Simulation summary

Within r²SCAN+rVV10, FrLiCl2 (#119) is found to have a ΔE_f of -2.15 eV per atom.

TlAu3Te2 (#164) was studied in r²SCAN+rVV10, where its ΔE_f equals -0.04 eV per atom.

Sc2IrIn (#225) was studied in r2SCAN, where its ΔE_f equals -0.73 eV per atom.

mercuric sulfate (#31) was studied in HSE06, where its ΔE_f equals -1.07 eV per atom. Measurements on it find a formation enthalpy of -704.2 kJ/mol (orthorhombic, 298 K).

Within PBEsol, hexagonal lanthanum oxide (#164) is found to have a ΔE_f of -3.46 eV per atom. In the lab, it shows a formation enthalpy of -1793.7 kJ/mol, or -3.7181 eV/atom (A-type, 298 K).

Within HSEsol, CsNaGa2Te4 (I422) is found to have a ΔE_f of -0.72 eV per atom.

Within r²SCAN+U, V2O3F (Pc) is found to have a ΔE_f of -2.64 eV per atom.

Within r2SCAN, BeSb2 (#141) is found to have a ΔE_f of -0.01 eV per atom.

CsBaBi (#216) was studied in r²SCAN+rVV10, where its ΔE_f equals -0.77 eV per atom.

Li2NiGe (P63/mmc) was studied in r2SCAN, where its ΔE_f equals -0.26 eV per atom.

Within r²SCAN+rVV10, Na2PdS2 (Cmc21) is found to have a ΔE_f of -0.99 eV per atom.

Cr2OCl2 (Fddd) was studied in r²SCAN+U, where its ΔE_f equals -1.55 eV per atom.